Calculated properties

An antimony-vacancy complex in diamond cubic Si (net spin moment: 0 μB for charge +1, 1 μB for charge 0) was studied in HSE06 (remark: the spin is unsure; such energies were too low in their lab check), where its vertical emission energy for radiative capture of an electron by the defect in charge state +1 equals 0.81 eV, its vertical absorption energy for exciting an electron from the defect at charge 0 to the conduction band equals 1.05 eV, its vertical emission energy for recombination of a valence band hole with the defect in charge state 0 equals 0.08 eV and its E_abs for hole photoemission to the valence band from q = +1 (vertical) equals 0.33 eV.
Within HSE06, Cr on Hf's site in monoclinic HfO2 (P21/c) (net spin 3 μB at charge -1 and 4 μB at charge -2) (remark: the host also self-traps holes; such energies were too low in their lab check) is found to have a vertical emission energy for recombination of a valence band hole with the defect in charge state -2 of 2.44 eV.
Interstitial platinum in α-quartz SiO2 (net spin moment: 0 μB for charge +2, 1 μB for charge +1) was studied in HSE06 (remark: such energies were too low in their lab check), where its vertical emission energy for radiative capture of an electron by the defect in charge state +2 equals 4.05 eV, its vertical absorption energy for exciting an electron from the defect at charge +1 to the conduction band equals 7.29 eV, its vertical emission energy for recombination of a valence band hole with the defect in charge state +1 equals 0.53 eV and its E_abs for hole photoemission to the valence band from q = +2 (vertical) equals 3.78 eV.
Within r2SCAN, Sc on Ga's site next to a vacancy of N in wurtzite GaN (P63mc) (net spin 1 μB at charge +2 and 0 μB at charge +1) (remark: one charge would lose its carrier to a band; such energies were too low in their lab check) is found to have a vertical emission energy for radiative capture of an electron by the defect in charge state +2 of 1.69 eV and an E_abs for hole photoemission to the valence band from q = +2 (vertical) of 0.67 eV.
A ruthenium substitutional on zirconium in baddeleyite (ZrO2) (N↑ − N↓ equivalent to 1 μB at q = -3 and 0 μB at q = -4, higher-lying local minimum at q = -4) was studied in HSE06 (remark: one charge is never the lowest (negative U); it has rearranged away from the named sites; the host also self-traps holes; such energies were too low in their lab check), where its vertical emission energy for recombination of a valence band hole with the defect in charge state -4 equals 4.09 eV.
Within HSE06, a sulfur substitutional on oxygen in α-Al2O3 (net spin moment: 0 μB for charge +2, 1 μB for charge +1) (remark: one charge is never the lowest (negative U); a lower electronic state was found; such energies were too low in their lab check) is found to have a vertical emission energy for radiative capture of an electron by the defect in charge state +2 of 2.82 eV and an E_abs for hole photoemission to the valence band from q = +2 (vertical) of 5.30 eV.
Within HISS, an aluminum substitutional on silicon in sinoite (Si2N2O) (net spin moment: 2 μB for charge +1, 1 μB for charge 0) (remark: such values missed their lab check) is found to have a vertical emission energy for radiative capture of an electron by the defect in charge state +1 of 5.75 eV and an E_abs for hole photoemission to the valence band from q = +1 (vertical) of 1.68 eV.
Within DD-r2SCAN, a native silicon interstitial in 4H-SiC (net spin moment: 1 μB for charge +1, 0 μB for charge 0) (remark: a lower state was found; one charge is never the lowest (negative U); such values missed their lab check) is found to have a vertical emission energy for radiative capture of an electron by the defect in charge state +1 of 1.08 eV, a vertical absorption energy for exciting an electron from the defect at charge 0 to the conduction band of 1.94 eV, a vertical emission energy for recombination of a valence band hole with the defect in charge state 0 of 1.56 eV and an E_abs for hole photoemission to the valence band from q = +1 (vertical) of 2.42 eV.
A vacancy of N next to a vacancy of Si in beta-Si3N4 (P63/m) (on the N site with 3 Si neighbours at a mean 1.73 Å, net spin 3 μB at charge +2 and 2 μB at charge +1) was studied in r2SCAN (remark: the same atoms are lower as another defect; the spin is unsure; one charge would lose its carrier to a band; such energies were too low in their lab check), where its vertical emission energy for radiative capture of an electron by the defect in charge state +2 equals 4.67 eV and its E_abs for hole photoemission to the valence band from q = +2 (vertical) equals 0.32 eV.
Within r2SCAN, a nitrogen vacancy in w-AlN (net spin moment: 0 μB for charge +1, 1 μB for charge 0) (remark: such energies were too low in their lab check) is found to have a vertical emission energy for radiative capture of an electron by the defect in charge state +1 of 0.38 eV, a vertical absorption energy for exciting an electron from the defect at charge 0 to the conduction band of 2.23 eV, a vertical emission energy for recombination of a valence band hole with the defect in charge state 0 of 2.67 eV and an E_abs for hole photoemission to the valence band from q = +1 (vertical) of 4.53 eV.
Within HSE06, a selenium substitutional on oxygen in InGaZnO4 (P2/m) (cation-ordered structure, O site coordinated by 2 Ga + 2 Zn, average distance 2.03 Å, total magnetic moment 1 μB for q = +3 and 0 μB for q = +2, metastable configuration for q = +3) (remark: one charge is never the lowest (negative U); one charge would lose its carrier to a band; such energies were too low in their lab check) is found to have a vertical emission energy for radiative capture of an electron by the defect in charge state +3 of 1.84 eV and an E_abs for hole photoemission to the valence band from q = +3 (vertical) of 1.18 eV.